{"formula": "the gas-phase dissociation IrH2F → IrH2 + F", "xc": "r2SCAN-D4//ωB97X-D3(BJ)", "remark": "not checked against measurements", "bond dissociation energy at 0 K [eV]": 4.17}
{"formula": "product complex of the gas-phase ligand exchange Ir(acac)(CO)2 + SiCl4 → IrCl(CO)2 + SiCl3OC(CH3)(CHC(CH3)(O))", "case": "singlet; acac: acetylacetonate", "xc": "ωB97X-D3(BJ)", "entropy at 298 K and 1 bar relative to the separated reactants [J/(mol K)]": -168.0, "Ir-Cl distance (additional bond between the two reactants) [Å]": 2.37, "Ir-Cl Mayer bond order (additional bond between the two reactants)": 0.51, "total Hirshfeld charge on the first reactant's atoms [e]": 0.21}